{"formula": "HfTiMo₁₄", "sg": "#65", "xc": "r2SCAN", "average Bader volume of Hf [Å^3]": 13.4, "average Bader volume of Ti [Å^3]": 10.1, "average Bader volume of Mo [Å^3]": 16.5}
{"formula": "stillwellite-type LaSiBO₅", "sg": "#144", "xc": "HSE06", "calculated minimum direct band gap [eV]": 7.18, "calculated band gap with SOC [eV]": 7.13}